{"formula": "PaRuGa2", "sg": "P21/m", "xc": "r²SCAN", "closest Pa–Ru contact distance [Å]": 2.51, "closest Ru–Ga contact distance [Å]": 2.60}
{"formula": "Ta₂Mn₃Co", "sg": "R-3m, No. 166", "xc": "r²SCAN", "closest Mn–Co contact distance [Å]": 2.41, "closest Ta–Mn contact distance [Å]": 2.81}
{"formula": "YZnAsO", "sg": "P4/nmm, No. 129", "xc": "r²SCAN", "closest Y–O contact distance [Å]": 2.25, "closest Zn–As contact distance [Å]": 2.54}
{"formula": "Zn8Ga2Al", "sg": "C2/m", "xc": "r²SCAN", "closest Zn–Ga contact distance [Å]": 2.49, "closest Zn–Zn contact distance [Å]": 2.51, "closest Zn–Al contact distance [Å]": 2.58}
{"formula": "La2Mg4RuPd", "sg": "Amm2", "xc": "r²SCAN", "closest La–Ru contact distance [Å]": 2.39, "closest Mg–Ru contact distance [Å]": 2.76, "closest Mg–Pd contact distance [Å]": 2.79, "closest La–Pd contact distance [Å]": 2.87}
{"formula": "GaHf₅S₈", "sg": "C2/m, No. 12", "xc": "r²SCAN", "closest Hf–S contact distance [Å]": 2.52, "closest Ga–S contact distance [Å]": 3.44}
{"formula": "AuCu3-type TmIn₃", "xc": "r²SCAN", "closest Tm–In contact distance [Å]": 3.23}
{"formula": "HoCd3", "sg": "Cmcm", "xc": "r²SCAN", "closest Cd–Cd contact distance [Å]": 2.98, "closest Ho–Cd contact distance [Å]": 3.16}
{"formula": "Li₃SrFeN₃", "sg": "R-3, No. 148", "xc": "r²SCAN", "closest Fe–N contact distance [Å]": 1.76, "closest Li–N contact distance [Å]": 2.05, "closest Sr–N contact distance [Å]": 2.63}
{"formula": "LiY6In5", "sg": "Cmmm", "xc": "r²SCAN", "closest Y–In contact distance [Å]": 3.14, "closest Li–Y contact distance [Å]": 3.25}
{"formula": "TiCrGe", "sg": "P-62m, No. 189", "xc": "r²SCAN", "closest Cr–Ge contact distance [Å]": 2.44, "closest Ti–Ge contact distance [Å]": 2.68}
{"formula": "Li2CeCoH8", "sg": "P-3m1", "xc": "r²SCAN", "closest Co–H contact distance [Å]": 1.52, "closest Li–H contact distance [Å]": 2.02, "closest Ce–H contact distance [Å]": 2.46}
{"formula": "Sn₆SbTe₃S₂", "sg": "C2/m, No. 12", "xc": "r2SCAN+rVV10", "closest Sn–S contact distance [Å]": 2.87, "closest Sn–Sb contact distance [Å]": 3.02, "closest Sn–Te contact distance [Å]": 3.08}
{"formula": "La₂Au₄Al₃Sn", "sg": "P-4m2, No. 115", "xc": "r²SCAN", "closest Au–Al contact distance [Å]": 2.52, "closest Au–Sn contact distance [Å]": 2.73, "closest La–Au contact distance [Å]": 3.40}
{"formula": "V₂Rh₉Pt", "sg": "P4/mmm, No. 123", "xc": "r²SCAN", "closest V–Rh contact distance [Å]": 2.61, "closest Rh–Rh contact distance [Å]": 2.65, "closest Rh–Pt contact distance [Å]": 2.68}
{"formula": "Sc₃ZrMn₈", "sg": "P1, No. 1", "xc": "r²SCAN", "closest Mn–Mn contact distance [Å]": 2.55, "closest Zr–Mn contact distance [Å]": 2.96, "closest Sc–Mn contact distance [Å]": 2.97}